DFT (PBE) predicts that Hf₃Zr₂SnO₂ in C2, monoclinic has a density of states N(E) averaged over approximately EF ± 0.4 eV of 0.594 states/eV per atom. DFT (PBEsol) predicts that iron-site gallium (Ga_{Fe}) (site 1 of 2) in Fe₃Co₅Pt₂ in P4/mmm, tetragonal (16.7% Ga) has a density of states N(E) averaged over approximately EF ± 0.4 eV of 0.917 states/eV per atom, a spin polarization P close to the Fermi level of -54.98 %, a total spin moment per cell of 31.85 Bohr magnetons and a maximum spin magnetic moment on a single atom of 2.750 Bohr magnetons. SCAN gives a neutral magnesium vacancy (V_{Mg}) in Mg₂PtSi in P6₃/mmc, hexagonal (32-atom cell) a density of states N(E) averaged over approximately EF ± 0.4 eV of 0.188 states/eV per atom. WC gives TiCrP in P-62m, hexagonal a density of states N(E) averaged over approximately EF ± 0.4 eV of 0.611 states/eV per atom. DFT (PBEsol) gives Au substituting for Mg in MgPb2 in P-6m2 (12.5% Au) (remark: doubtful) a density of states N(E) averaged over approximately EF ± 0.4 eV of 0.392 states/eV per atom. DFT (PBEsol) predicts that a neutral silicon vacancy (V_{Si}) (site 5 of 5) in Ge₆Si₅C in P3m1, trigonal (36-atom cell) has a density of states N(E) averaged over approximately EF ± 0.4 eV of 0.209 states/eV per atom. r2SCAN meta-GGA gives a neutral nitrogen antisite on the carbon site (N_{C}) in Nb₃CN₂ in P-6m2, hexagonal (24-atom cell) a density of states N(E) averaged over approximately EF ± 0.4 eV of 0.331 states/eV per atom. PBEsol+U predicts that ThFe₃ in R-3m, rhombohedral has a density of states N(E) averaged over approximately EF ± 0.4 eV of 1.230 states/eV per atom, a spin polarization P close to the Fermi level of -40.31 % and a maximum spin magnetic moment on a single atom of 2.192 Bohr magnetons. r2SCAN meta-GGA gives Sb substituting for Bi (site 1 of 3) in PtBi2 in P31m (1 in 18) a density of states N(E) averaged over approximately EF ± 0.4 eV of 0.394 states/eV per atom. DFT (PBE) predicts that Ge₅Si₃C₄ in Pm, monoclinic has a density of states N(E) averaged over approximately EF ± 0.4 eV of 0.068 states/eV per atom. r2SCAN meta-GGA predicts that a neutral silver vacancy (V_{Ag}) in SrAg₂ in Imma, orthorhombic (24-atom cell) has a density of states N(E) averaged over approximately EF ± 0.4 eV of 0.390 states/eV per atom. GFN1-xTB (tight binding) gives Si₂CGe in R3m, rhombohedral a density of states N(E) averaged over approximately EF ± 0.4 eV of 0.183 states/eV per atom. DFT-LDA gives a neutral lanthanum vacancy (V_{La}) in C15 LaIr₂ (24-atom cell) (remark: doubtful: the average over energy may be far from the value at the Fermi level itself, and can even change the other way) a density of states N(E) averaged over approximately EF ± 0.4 eV of 0.772 states/eV per atom. DFT (PBE) predicts that nitrogen-site carbon (C_{N}) (site 1 of 2) in Sc₅N₄P in R-3m, rhombohedral (1 in 16) has a density of states N(E) averaged over approximately EF ± 0.4 eV of 0.160 states/eV per atom. DFT (PBEsol) gives Cd substituting for Pd (site 1 of 3) in α-MgPd3 in I4/mmm (16.7% Cd) a density of states N(E) averaged over approximately EF ± 0.4 eV of 0.329 states/eV per atom. r2SCAN meta-GGA gives a neutral zirconium antisite on the osmium site (Zr_{Os}) (6-fold site) in hexagonal Laves phase ZrOs₂ (36-atom cell) a density of states N(E) averaged over approximately EF ± 0.4 eV of 0.901 states/eV per atom. r2SCAN+rVV10 gives arsenic-site tin (Sn_{As}) in Fe₂AsI in P4mm, tetragonal (25% Sn) a density of states N(E) averaged over approximately EF ± 0.4 eV of 0.598 states/eV per atom, a spin polarization P close to the Fermi level of -23.22 %, a total spin moment per cell of 21.63 Bohr magnetons and a maximum spin magnetic moment on a single atom of 2.747 Bohr magnetons. DFT (PBE) predicts that carbon-site boron (B_{C}) in NbMoCN in P3m1, trigonal (1 in 9) has a density of states N(E) averaged over approximately EF ± 0.4 eV of 0.383 states/eV per atom. r2SCAN meta-GGA predicts that a neutral Cr vacancy in TiCrC2 in R-3m (28-atom cell) has a density of states N(E) averaged over approximately EF ± 0.4 eV of 0.477 states/eV per atom. DFT (PBE) predicts that silicon-site aluminum (Al_{Si}) in Si₄GeC₃ in P-43m, cubic (6.25% Al) has a density of states N(E) averaged over approximately EF ± 0.4 eV of 0.187 states/eV per atom. DFT-LDA gives a neutral tellurium vacancy (V_{Te}) (next to 3 Nb) in NbWTe₄ in P-6m2, hexagonal (24-atom cell) a density of states N(E) averaged over approximately EF ± 0.4 eV of 0.278 states/eV per atom. WC predicts that Au substituting for Ag in B11 TiAg in P4/nmm (1 in 16) has a density of states N(E) averaged over approximately EF ± 0.4 eV of 0.550 states/eV per atom. WC predicts that cadmium-site indium (In_{Cd}) (site 2 of 3) in MgCd in P3m1, trigonal (under +1.5% of biaxial strain in the (0001) plane, 16.7% In) has a density of states N(E) averaged over approximately EF ± 0.4 eV of 0.392 states/eV per atom. r2SCAN meta-GGA gives carbon-site boron (B_{C}) (site 1 of 2) in Ti₆AlSiC₄ in P-6m2, hexagonal (1 in 16) a density of states N(E) averaged over approximately EF ± 0.4 eV of 0.295 states/eV per atom.